Calculated properties

Ga2Zn5S8 (No. 119) by LDA -> theoretical direct band gap 1.613 eV
SnCdCuAgSeS3 (No. 1), -3% biaxial strain in the (010) plane by PBEsol (remark: doubtful: the gap is so narrow that the bands may be crossed or inverted) -> theoretical direct band gap 0.063 eV
CaO2 (calcium peroxide) (No. 71), -2.25% biaxial strain in the (100) plane by PBEsol -> theoretical direct band gap 2.469 eV
AlBN2 (No. 26) by r2SCAN -> theoretical direct band gap 5.242 eV